DFT results

DFT-PBEsol run on In2GaAlN4 (space group Imm2), (001) in-plane biaxial strain of +1% finished: volume = 13.3 Å³/atom
DFT-r2SCAN run on Ta4Co5P5 (space group I-4), at 4 GPa (remark: doubtful) finished: mean electron mass = 2.61 m_e
DFT-HSE06 run on Al3B5N5As3 (space group P3m1) finished: computed band gap = 0.00 eV
HSE06+D3 run on C2H7ClN4O4S (space group P-1) finished: lattice constant a = 5.788 Å, lattice constant b = 8.502 Å, lattice constant c = 9.067 Å, density = 1.808 g/cm³, mean distance to the nearest neighbour = 1.189 Å
DFT-PBEsol run on Pb4SSeTe2 (space group P4mm) finished: volume = 30.4 Å³/atom
DFT-r2SCAN run on Kr (space group P63/mmc), +2% axial strain in the [1-100] direction finished: mean electron mass = 0.53 m_e; vs experimental value: unstrained Kr (solid, Fm-3m): electron mass = 0.5 m_e (from Wannier series of methyl iodide impurity, impurity absorption spectra)
PET-OMat-S (machine-learned potential) run on ZrRu2N (space group P4/nmm) finished: energy of formation = -0.66 eV/atom
DFT-PBEsol run on K3SbO4 (space group P-43n), (001) in-plane biaxial strain of -1.5% finished: computed smallest direct gap = 2.766 eV
rev-vdW-DF2 run on Sn3S2Te4 (space group P3m1), +4.5% axial strain in the [11-20] direction finished: lattice constant a = 4.124 Å, lattice constant c = 17.09 Å, density = 6.124 g/cm³, mean distance to the nearest neighbour = 2.864 Å, shortest distance from Te to its first shell of neighbours = 2.923 Å, longest distance from Te to its first shell of neighbours = 3.086 Å
r2SCAN+rVV10 run on CoPd2PtTe6 (space group R-3), pressurized to 0.5 GPa finished: computed band gap = 0.00 eV
PBEsol+DMFT run on Fe7GaN2 (space group P4/mmm) finished: largest lasting moment of a d shell in the paramagnet = 2.686 μB, largest instantaneous moment of a d shell = 2.864 μB
DFT-r2SCAN run on Pb4SnSeTe4 (space group I4/mmm) finished: density = 7.615 g/cm³, mean distance to the nearest neighbour = 3.156 Å, lattice constant a = 4.565 Å, lattice constant c = 32.16 Å, mean distance from the Sn site to its 6 nearest neighbours = 3.203 Å
DFT-r2SCAN run on RuCu3Al8 (space group C222), (010) in-plane biaxial strain of +2.4% finished: lattice constant a = 5.019 Å, lattice constant b = 8.220 Å, lattice constant c = 8.748 Å, density = 4.671 g/cm³, mean distance to the nearest neighbour = 2.536 Å, shortest distance from Cu to its first shell of neighbours = 2.509 Å
CHGNet 0.3.0 (machine-learned potential) run on Cs2AgBiBr6 double perovskite, (111) in-plane biaxial strain of +2% finished: energy relative to the unstrained cell = 1.225 meV/atom, mean in-plane stress, positive in tension = 0.252 GPa
OFR2 run on HfZr7 (space group Immm) (remark: doubtful: it includes the strain energy of another functional's geometry) finished: energy of formation = 0.02 eV/atom
SevenNet-0 (machine-learned potential) run on Nb6MoCo5 (space group Immm) finished: energy of formation = -0.05 eV/atom